## low-density a-InGaZnO4 (ρ = 5.24 g/cm³), Ga atom (bonded to 4 O; 3.42 Å from the defect) at an O vacancy holding one H (charge -1; as H on metal; the missing O was bonded to 1 In, 1 Ga and 1 Zn; nearest metals Ga at 1.8 Å, Zn at 2.1 Å, In at 2.3 Å, Zn at 2.9 Å and Zn at 3.2 Å)
HSE06 on r2SCAN geometries results
remark: such values missed their lab check; a learned potential made the glass; it may ionize in a larger cell; metals trap two of the electrons, and in HSE06 such forms are almost never as stable as charge +1
NQCC C_Q for Ga-71: -21.3 MHz